tetragonal thallium monoselenide (101) surface, 10.8 Å thick film by PBE0@PBE -> calculated energy gap 1.95 eV; vs lab value: bulk TlSe (I4/mcm): band gap 0.74 eV (298 K)